Formula & Space group & Case & Functional & Remark & Result \\
\hline
BiSbSeTe$_{2}$ & Cm & - & PBE+D3(BJ) & - & formation energy -0.22 eV/atom \\
PbMgO$_{2}$ & - & free-standing 2D crystal & PBE0@PBE & - & theoretical band gap 4.01 eV \\
HfZrO4 & P-4m2 & at 9 GPa & HSE06@PBE & - & theoretical smallest direct gap 6.479 eV \\
LiSbO$_{2}$ & P4mm & - & rev-vdW-DF2 & without LO-TO splitting & highest zone-center phonon 525 cm-1 \\
calcite-type GaBO$_{3}$ & - & (0001) in-plane biaxial strain of +1.2% & r2SCAN & - & electron effective mass 0.55 m_e \\
Al$_{6}$As$_{5}$Sb & P3m1 & (0001) in-plane biaxial strain of -0.5% & PBE & - & lattice constant a 4.091 Å; lattice constant c 20.22 Å; density 3.730 g/cm³; mean distance to the nearest neighbour 2.494 Å; shortest distance from As to its first shell of neighbours 2.479 Å; longest distance from As to its first shell of neighbours 2.497 Å \\
Mg$_{6}$SnS$_{4}$Te$_{3}$ & Immm & +1% biaxial strain parallel to (001), zero out-of-plane strain & PET-OMAD-S+D3(BJ) (machine-learned potential) & - & energy relative to the unstrained cell 1.890 meV/atom; mean in-plane stress, positive in tension 1.417 GPa \\
Ca$_{2}$TiSnO$_{6}$ & P4/mmm & - & MACE-MPA-0 (machine-learned potential) & - & volume 12.6 Å³/atom \\
huntite-type LaFe$_{3}$B$_{4}$O$_{12}$ & - & - & rSCAN & not the ground state; doubtful & electron effective mass 7.80 m_e \\
Si5GeSb8 & Pm & - & PET-OMAD-S (machine-learned potential) & without LO-TO splitting & highest zone-center phonon 339 cm-1 \\
B1 NaH & - & (001) in-plane biaxial strain of +2% & LDA & - & energy relative to the unstrained cell 1.789 meV/atom; mean in-plane stress, positive in tension 1.116 GPa \\
Ba$_{3}$ZrTi$_{2}$O$_{9}$ & Pmm2 & (001) in-plane biaxial strain of +3.6% & rigid-ion Morse (force field) & doubtful & energy relative to the unstrained cell 30.21 meV/atom; mean in-plane stress, positive in tension 9.239 GPa \\